First-principles data

With r2SCAN on r2SCAN+rVV10 geometries, we obtain for a surface Rh atom (bonded to 9 Rh, and to O of the adsorbate; 0.1 Å above the adsorbate-free surface's top heavy atom) beside intact adsorbed HCOOH on adsorbate-free Rh (111) facet (surface coverage 1.01 nm⁻²) (remark: at best metastable, as a reacted form is lower) a ground-state q<sub>Bader</sub>(Rh) of 0.13 e and a q<sub>Bader</sub>(Rh) with the core hole (hole charge included) of 0.01 e.